{"formula": "tetragonal MoTiCu6Se8", "sg": "P-42m, no. 111", "xc": "r²SCANh", "theoretical band gap [eV]": 0.28}
{"formula": "hexagonal GaSr3N3", "sg": "P63/m, no. 176", "xc": "G₀W₀@r²SCAN", "theoretical E_g (G0W0) [eV]": 1.43}
{"formula": "monoclinic Sr6Si2O", "sg": "P21/c, no. 14", "case": "Ca_i", "xc": "the study of a defect in DD-RSH-CAM (with r²SCAN's lattice and size correction)", "E_C − E_D (DD-RSH-CAM) [eV]": 0.03, "deepest defect level from the nearest band edge (DD-RSH-CAM) [eV]": 0.03}
{"formula": "orthorhombic BeCaO2", "sg": "P212121, no. 19", "xc": "DFT-HSE06", "theoretical minimum direct band gap [eV]": 7.18}
{"formula": "(110) half-Heusler SnCuMg surface", "xc": "DFT-r2SCAN", "remark": "on (110), N next to Cu and Mg, H to Mg and Sn", "ΔE‡_diss from NH3(g) (r²SCAN) [eV]": 0.36, "ΔE‡_diss(NH3*, r²SCAN) [eV]": 1.38, "TS energy for NH3 bond scission calculated with the r2SCAN meta-GGA [eV]": 0.359}
{"formula": "double perovskite TaLa2NaO6", "xc": "r²SCAN, for its lowest face", "specific surface energy [J/m²]": 0.97, "ionisation potential (IP) of the facet [eV]": 4.43}
{"formula": "monoclinic La2SbH3", "sg": "C2/m, no. 12", "xc": "HSE06 with spin-orbit coupling", "difference between the direct and fundamental band gaps (HSE06+SOC) [eV]": 0.18, "SOC-induced band gap narrowing (HSE06) [eV]": 0.06}
{"formula": "orthorhombic InMnCuSe3", "sg": "C2221, no. 20", "xc": "DFT-HSE06", "theoretical minimum direct band gap [eV]": 1.49}
{"formula": "(10-14) ilmenite TiNiO3 surface", "sg": "R-3, no. 148", "xc": "DFT-r2SCAN", "VBM depth below vacuum [eV]": 6.56}
{"formula": "Tb3Cu2Ge4", "sg": "C2/m", "case": "(112) surface", "xc": "DFT-r2SCAN", "work function φ [eV]": 3.87}
{"formula": "NaPrO2", "sg": "I41/amd", "case": "neutral O vacancy", "xc": "DFT-r2SCAN", "remark": "4f moments left out", "net moment change per monovacancy (ΔM_vac) [μ_B]": 0.00}
{"formula": "Hf4CuGe4", "sg": "C2/m", "case": "(11-2) surface", "xc": "PET-MAD, on structures that it relaxed and DFT didn't", "remark": "on (11−2), next to Hf", "H2O dissociation final-state energy E_FS (adjacent fragments, ML potential energies and geometries) [eV]": -1.44}